Calculated properties

| Compound | Functional | Remark | Result |
|---|---|---|---|
| TiO$_2$ (100) (P4$_2$/mnm) on monoclinic Al$_2$O$_3$ (100) | r²SCAN+rVV10 | - | work of separation 0.695 J/m²; shortest distance across 1.88 Å; interface dipole 0.478 eV |
| rhombohedral NaYS$_2$ (10$\bar{1}$1) on tetragonal Bi$_2$O$_2$Se (101) | r²SCAN+rVV10 | - | work of separation 0.553 J/m²; shortest distance across 2.26 Å; interface dipole -0.178 eV |
| tetragonal Pt$_2$Si (101) on hexagonal InN (10$\bar{1}$0) | r²SCAN+rVV10 | this method failed a lab check: work of separation | work of separation 2.34 J/m² |
| face-centered cubic Au (111) on vacancy-ordered double perovskite Cs$_2$ZrCl$_6$ (111) | r²SCAN+rVV10 | this method failed a lab check: work of separation | work of separation 0.373 J/m² |
| orthorhombic Zr$_2$Se (100) on cubic CaO (100) | r²SCAN+rVV10 | this method failed a lab check: work of separation | work of separation 0.584 J/m² |
| P-3m1 SrZn2As2(10-11) on I-42d CuInS2(101) | r²SCAN+rVV10 | - | work of separation 0.582 J/m²; shortest distance across 2.32 Å; interface dipole -1.08 eV |
| bcc Cs (110) on orthorhombic Nb$_3$B$_4$ (011), coincidence cell 2 | r²SCAN+rVV10 | - | work of separation 1.25 J/m²; shortest distance across 3.08 Å; contact potential -3.37 eV |
| cubic NaCl (100) on orthorhombic Rb$_2$PtS$_2$ (011), coincidence cell 3 | r²SCAN+rVV10 | - | work of separation 0.262 J/m²; shortest distance across 3.04 Å; interface dipole 0.487 eV |
| cubic CaO (100) on rhombohedral RbHoSe$_2$ (11$\bar{2}$0) | r²SCAN+rVV10 | - | work of separation 0.644 J/m²; shortest distance across 2.22 Å; interface dipole -1.42 eV |
| cubic ZnS (110) on trigonal Te (10$\bar{1}$0) | r²SCAN+rVV10 | - | work of separation 0.219 J/m²; shortest distance across 2.89 Å; interface dipole 0.462 eV |
| 3C-Ag (100) on cubic Fe (100) | r²SCAN+rVV10 | - | work of separation 3.09 J/m²; shortest distance across 2.75 Å; contact potential 0.483 eV |
| orthorhombic LaScO$_3$ (100) on cubic SiGe (110) | r²SCAN+rVV10 | - | work of separation 1.88 J/m²; shortest distance across 1.70 Å; interface dipole -2.02 eV |